First-principles data

r²SCAN ΔSCF on r²SCAN+rVV10 geometries predicts that a surface Si atom (bonded to 3 N, and to F of the adsorbate; 0.2 Å below the adsorbate-free surface's top heavy atom; one of 3 alike) beside reacted WF6 (split into F4W (on N and Si) and 2 × F (on Si)) on clean (0001) surface of β-Si3N4 (0.67 nm⁻² coverage) (remark: its lab check passed, but had no case like this; the surface is metastable, as it has a lower form; other products may be lower) has a Si 2p3/2 BE (vs. E_vac of the adsorbate-free surface, one-point calibration to experiment) of 107.40 eV, a Si 2p3/2 chemical shift referenced to the substrate's own Si 2p3/2 line of 0.59 eV, an initial-state part of BE(Si 2p3/2) − BE(substrate Si 2p3/2) of 0.27 eV and a ΔBE_final(Si 2p3/2) vs. substrate peak of 0.32 eV.
rev-vdW-DF2 predicts that the reaction CCHCHCHC* → CHCHC* + CHC* on Ru(10-11) has a r‡(C–C), breaking bond of 1.99 angstrom, a rigid-slab imaginary frequency at the first-order saddle point, given as a positive number of 461 1/cm, a q_Bader(ads) at the TS of -1.31 e and a ZPE difference between transition state and initial state of -0.10 eV.
r²SCAN + defect scattering theory predicts that off-center Cl_Sc in ScSi (scandium monosilicide) in #63 (remark: not checked against measurements) has a direction-averaged residual resistivity per atomic percent in the dilute limit of 52.2 μΩ cm per at.%, a dρ_0,a/dc (c → 0) of 75.5 μΩ cm per at.%, a specific residual resistivity along the b axis (dilute limit) of 66.9 μΩ cm per at.% and a c-axis residual resistivity per atomic percent in the dilute limit of 14.4 μΩ cm per at.%.
HSE gives P on Al's site in wurtzite AlN in P63mc (charge -1, spin 1/2, about Cs symmetry, nucleus: Al with 4 N at 1.88 to 1.90 Å, 5.03 Å from the atom with the most spin, mean of 2 alike) (remark: this charge is never the stable one; the isotropic part lacks core polarization) a ²⁷Al isotropic hyperfine coupling constant of 9.65 MHz and a ²⁷Al anisotropic hyperfine constant b (A∥ = a + 2b) of 0.66 MHz.